DFT results

According to r²SCAN, Ba2Sr(AsO4)2 (01-15) (R-3m) has an E_surf of 0.6 J m⁻².

According to r²SCAN, V3MoO6 (R32) has a bulk modulus B0 of 218 GPa.

At the r²SCAN level, Ta5Ge2As (I4/mcm) shows a bulk modulus B0 of 214 GPa.

At the r²SCAN level, Ba8ZrNb19O36 (P4/mmm) shows an E_form of -2.9 eV atom⁻¹.

According to r2SCAN+U, MgNiO2 (10-14) (R-3m) has an E_surf of 1.1 J m⁻².

According to r²SCAN, Ti3CSb (010) (Cmcm) (remark: on the first side of (010), next to Ti) has an activation barrier Ea for H2(ads) dissociation calculated with the r2SCAN functional of 0.07 eV, a r2SCAN final-state (FS) energy of H2 split into neighbouring adsorbates of -1.45 eV and a transition-state (TS) energy for H2 splitting at the r2SCAN level of -0.26 eV.

At the r²SCAN level, Sm5Ir3 (P4/ncc) (remark: 4f moments left out) shows a magnetic moment per atom of 0.0 μB per atom.

According to r2SCANh, PbMg17Zn18Se18S18 (P3m1) has a calculated band-gap energy (incl. SOC) of 2.47 eV, a ρ_calc of 3.80 g/cm3 and a decomposition energy ΔEd (compound minus competing phases) of 39 meV atom⁻¹.

According to r2SCAN+rVV10, InVO4 (011) (Cmcm) has a semi-local DFT electron affinity (EA) of 4.80 eV and an ionisation energy I at the semilocal level of 8.37 eV.

According to r²SCAN, SrCo7Pd24 (Pm-3m) has an E_form of 0.0 eV atom⁻¹.

At the the study of doping limits (r2SCAN+rVV10, against HSE06's band edges) level, HgGa4Sb4Te (R3m) shows an n-type doping limit below the conduction band minimum of -0.011 eV and a p-type doping limit above the VBM of 0.22 eV.

At the HSE level, TlTaO4 (P2/c) shows a calculated smallest direct band-gap energy Eg,dir of 3.89 eV.